Simulation summary

1. InGaZnO4 (amorphous, low density, 5.24 g/cm³), O atom (bonded to 2 In and 1 Ga; 3.90 Å from the defect) at an O vacancy (charge 0; the missing O was bonded to 1 Ga and 2 Zn; nearest metals Zn at 1.4 Å, Zn at 1.6 Å, Ga at 1.6 Å, Zn at 3.5 Å and Ga at 3.6 Å): HSE06 on r2SCAN geometries (remark: such values missed their lab check; a learned potential made the glass) quadrupole coupling C_Q of ¹⁷O 4.41 MHz